Q: What does DFT (PBE) give for the (100) surface of costibite CoSbS (Pmn21) (8.9 Å film)?
A: The electronic DOS in a window of about ±0.2 eV centered on the Fermi energy is 0.692 states/eV per atom.

Task: estimate the DFT (PBEsol) result for Pb substituting for Y in ScYAlN3 (P3m1) (1 in 4) (remark: doubtful: the moment doesn't fit the electron count, so bands are partly filled on this k-mesh).
Answer: net magnetic moment of the simulation cell (spin only) 0.554 μ_B and maximum site-projected spin moment 0.098 μ_B

Task: estimate the DFT (PBE) result for Cu3AgO2 (R-3m, No. 166) (remark: doubtful).
Answer: Hill-averaged Poisson ratio 0.437 and longitudinal sound velocity v_l (polycrystalline) 3.679 km/s

Q: What does HSE06@PBE give for a (110)-oriented zincblende InP surface (F-43m, No. 216) (thickness t = 6.2 Å)?
A: The calculated lowest direct band-gap energy E_dir is 1.750 eV.
As measured, bulk InP (cubic (-43m), F-43m) has a band gap of 1.35 eV.